Computed values

We ran PBEsol on r2SCAN+rVV10 geometries on a (001) TiO2/GeO2 SL (anatase) (5/1 cation-layer repeat, stress σ = 0, SG I-4m2, ideal anatase axes, a ≤ b) (remark: not checked against measurements) and found that its mean Born effective charge of O along a is -3.03 e, its mean Born effective charge of O along b is -3.03 e and its mean Born effective charge of O along c is -2.67 e.
We ran PBEsol on r2SCAN+rVV10 geometries on LaLuO3 with the perovskite structure (epitaxial (110) film, 0% in-plane biaxial strain, P-1 symmetry, axes apc ≤ bpc) (remark: not checked against measurements) and found that its mean Born effective charge of O along a is -2.71 e, its mean Born effective charge of O along b is -2.53 e and its mean Born effective charge of O along c is -2.71 e.
We ran PBEsol on r2SCAN+rVV10 geometries on NaTaO3 with the perovskite structure ((111)-oriented film under 0% biaxial strain, space group P21/c, pseudocubic setting with a ≤ b ≤ c) (remark: not checked against measurements; functionals give different space groups) and found that its mean Born effective charge of O along a is -3.13 e, its mean Born effective charge of O along b is -3.13 e and its mean Born effective charge of O along c is -3.13 e.